With r2SCAN+rVV10, we obtain for TiGd₂O₅ (Pnma, orthorhombic) (remark: the magnetic order is undecided) a maximum atomic magnetic moment μ_max of 6.87 μ_B, a saturation magnetisation μ_0M_s of 0.00 T and a FM stabilisation energy against the most favourable competing order of -3 meV per magnetic atom.
With r²SCAN, we obtain for VIn₃₁N₃₂ (Pm-3m, cubic) (remark: the magnetic order is undecided) a maximum atomic magnetic moment μ_max of 1.65 μ_B, a saturation magnetisation μ_0M_s of 0.03 T, an absolute spin polarisation at the Fermi level of 79 % and a FM stabilisation energy against the most favourable competing order of 0.0 meV per magnetic atom.
With HSE06, we obtain for Fe₅P₄O₁₆ (P-1, triclinic) a maximum atomic magnetic moment μ_max of 3.92 μ_B, a saturation magnetisation μ_0M_s of 0.00 T and a FM stabilisation energy against the most favourable competing order of -8 meV per magnetic atom.
Calculations on MnCo5Al2 (P4/mmm) with r²SCAN yield a maximum atomic magnetic moment μ_max of 3.22 μ_B, a saturation magnetisation μ_0M_s of 1.27 T, an absolute spin polarisation at the Fermi level of 75 % and a FM stabilisation energy against the most favourable competing order of 123 meV per magnetic atom.